{"compound": "Rb2KPdF6", "space_group": "I4/m, tetragonal", "system": "neutral fluorine vacancy defect (2-fold site), 30-atom simulation cell", "method": "HSE03", "density of states within about 0.4 eV of the Fermi level [states/eV per atom]": 0.193}
{"compound": "Sr3Ga3Ge2TaO14", "space_group": "P321, trigonal", "system": "neutral strontium vacancy defect, 46 atoms per supercell, pure elements as reference", "method": "MACE-MPA-0 (machine-learned potential)", "remark": "doubtful", "defect formation energy [eV]": 8.51}
{"compound": "TaReSi", "space_group": "P-62m", "system": "(10-10) surface, 5.9 Å film", "method": "HSE", "work function [eV]": 4.62}
{"compound": "WMo2S5Te", "space_group": "Cm", "system": "sheet, 3 layers", "method": "r²SCAN", "remark": "doubtful", "electron affinity [eV]": 3.71}
{"compound": "KLiCd3O4", "space_group": "Cm, monoclinic", "system": "phosphorus at the oxygen position (site 1 of 4), sublattice concentration 1/12", "method": "r²SCAN", "net spin moment of the cell [μB]": 1, "largest spin moment on one atom [μB]": 0.435}
{"compound": "ordered Hg0.4Zn0.6Te", "space_group": "R3m, rhombohedral", "method": "r2SCAN+D3(BJ)", "mean electron mass [m_e]": 0.05}
{"compound": "LaAlGe", "space_group": "P63/mmc", "system": "Sr substituting for La (site 1 of 2), 1 in 12", "method": "r²SCAN", "lattice constant a [Å]": 4.274, "lattice constant c [Å]": 18.07, "mean distance from the doped site to its 12 nearest neighbours [Å]": 3.363, "change in volume per atom [%]": 0.444}
{"compound": "Ti4Co3", "space_group": "R-3, rhombohedral", "system": "niobium at the titanium position (next to 7 Co and 7 Ti), sublattice concentration 1/16", "method": "GGA-PBEsol", "substitution energy [eV]": 0.66}
{"compound": "antiperovskite Ti3InN", "system": "zirconium at the titanium position, 16.7% Zr-doped", "method": "GGA-PBEsol", "calculated gap between filled and empty levels [eV]": 0.000}
{"compound": "ScMnFe4", "space_group": "F-43m, cubic", "system": "ruthenium at the iron position, sublattice concentration 1/16", "method": "HSE", "substitution energy [eV]": -0.67}
{"compound": "Hf2TaTe6", "space_group": "C2/m, monoclinic", "system": "sheet, 1-layer", "method": "r2SCAN+D3(BJ)", "energy of formation [eV/atom]": -0.66}
{"compound": "Y3Pd2Sn3", "space_group": "P-62m, hexagonal", "method": "r²SCAN", "calculated band gap [eV]": 0.00}
{"compound": "Mg2Ga5", "space_group": "I4/mmm", "system": "In substituting for Mg, 1 in 12", "method": "r2SCAN+SOC", "density of states within about 0.4 eV of the Fermi level [states/eV per atom]": 0.235}
{"compound": "Rb2K2RhO4", "space_group": "C2/m, monoclinic", "system": "iron at the rhodium position, sublattice concentration 1/4", "method": "GGA-PBEsol", "net spin moment of the cell [μB]": 13, "largest spin moment on one atom [μB]": 2.731}
{"compound": "Co3PtNi2(001) surface", "space_group": "I4_1/amd, tetragonal", "system": "slab thickness = 10.5 Å", "method": "SOGGA", "net moment [μB/atom]": 1.20}
{"compound": "Mg8YZn4", "space_group": "C2/m, monoclinic", "system": "neutral yttrium vacancy defect, 52-atom simulation cell", "method": "r²SCAN", "mean outward shift of the defect site's first shell of neighbours [Å]": 0.018, "largest shift of a host atom [Å]": 0.146}
{"compound": "BiSb2GaSe6", "space_group": "Cm, monoclinic", "system": "sheet, 1-layer", "method": "HSEsol+SOC", "remark": "doubtful", "electron affinity [eV]": 5.06}
{"compound": "Pd4BiAs3(010) surface", "space_group": "Imm2, orthorhombic", "system": "slab thickness = 18.0 Å", "method": "HSE", "work function [eV]": 5.10}
{"compound": "Ca6Mg3Cu10Au2Ga9", "space_group": "P2", "system": "far pair", "method": "r²SCAN", "density of states within about 0.4 eV of the Fermi level [states/eV per atom]": 0.431}
{"compound": "L21 NbCo2Al", "method": "GGA-PBEsol", "volume [Å³/atom]": 12.8}
{"compound": "Pt2Si", "space_group": "P31m, trigonal", "system": "scandium at the platinum position (4-fold site), sublattice concentration 1/18", "method": "rev-vdW-DF2", "density of states within about 0.4 eV of the Fermi level [states/eV per atom]": 0.251}
{"compound": "Fe2Co", "space_group": "I4/mmm", "system": "(110) surface, 5.9 Å film", "method": "r²SCAN", "mean distance to the nearest neighbour [Å]": 2.414, "distance between the film's outermost nuclei [Å]": 4.017, "shortest distance between two atoms [Å]": 2.389}
{"compound": "ordered Mg0.5Hg0.25Zn0.25Se", "space_group": "I-42m, tetragonal", "method": "GGA-PBEsol", "calculated smallest direct gap [eV]": 1.077}
{"compound": "V3C(010) surface", "space_group": "Pnma, orthorhombic", "system": "slab thickness = 6.5 Å", "method": "HSE", "remark": "doubtful: it includes the strain energy of another functional's geometry", "surface energy [J/m2]": 2.98}